According to r2SCAN + T-matrix and Boltzmann transport, the point defect Ba_C in 4H-SiC (4H polytype, hexagonal (h) C site, charge +2, 2 unpaired electrons, no free-carrier scattering, 1e20 defects/cm³, averaged over directions) (remark: this method missed its lab check on dopants that give free carriers; the defect's scattering is probably a little low; leaves out scattering by the defect's spin or reorientation) has a phonon thermal conductivity at 300 K with defect-induced force-constant changes but no mass difference of 199 W/(m K).